{"compound": "orthorhombic MgTa₂N₄", "space_group": "Cmcm, orthorhombic", "method": "hybrid DFT (HSE06)", "optical permittivity ε_opt": 9.20, "refractive index n": 3.03, "n_max − n_min": 0.434, "reflectance R (hν < E_g)": 0.254, "α_e [Å³ per formula unit]": 13.6}